We ran MACE-MPA-0 (machine-learned potential) on chalcopyrite cadmium germanium diarsenide and found that its energy of formation is -0.10 eV/atom. Experiment gives it a formation enthalpy of -64.8 kJ/mol.
When BrCaCl5Rb2Sn (Amm2) is calculated with DFT-LDA, the energy of formation is -1.96 eV/atom.
When LiSbSn2O6 (R3) is calculated with WC (remark: doubtful: it includes the strain energy of another functional's geometry), the energy of formation is -1.54 eV/atom.
We ran LAK on NaLiCu2Se2 (P4mm) (remark: doubtful: it includes the strain energy of another functional's geometry) and found that its energy of formation is -0.70 eV/atom.
When a two-dimensional (2D) nanosheet of Hg2IP (R3m) (layer number N = 1) is calculated with DFT-LDA (remark: doubtful: it includes the strain energy of another functional's geometry), the energy of formation is -0.09 eV/atom.
We ran r²SCAN on Al2NiRu (P4/mmm) and found that its energy of formation is -0.74 eV/atom.
When HfS2Se2Sn (Pm) is calculated with PBE+D3(BJ), the energy of formation is -0.92 eV/atom.
We ran DFT-LDA on NiPd3Pt2Si3 (Pm) (remark: doubtful: it includes the strain energy of another functional's geometry) and found that its energy of formation is -0.72 eV/atom.
When Ge2N4Sn (I-42d) is calculated with GGA-PBE, the energy of formation is 0.17 eV/atom.
When AlN4Sc2Y (C2/m) is calculated with GGA-PBEsol (remark: doubtful: it includes the strain energy of another functional's geometry), the energy of formation is -1.69 eV/atom.
We ran GGA-PBE on Ca3Au (Pnma) and found that its energy of formation is -0.48 eV/atom.
We ran MACE-MPA-0 (machine-learned potential) on HfO8SiSn2 (C2) and found that its energy of formation is -2.32 eV/atom.
When ordered Sn0.2Si0.8C (R3m) is calculated with GGA-PBE, the energy of formation is 0.05 eV/atom.
We ran GGA-PBE on SnSiGe2O8 (P-1) and found that its energy of formation is -1.66 eV/atom.
When a two-dimensional (2D) nanosheet of Ga2In2SeTe3 is calculated with GGA-PBE (remark: doubtful: it includes the strain energy of another functional's geometry), the energy of formation is -0.37 eV/atom.
When AlGa4InO12Sc2 (P1) is calculated with r²SCAN, the energy of formation is -2.58 eV/atom.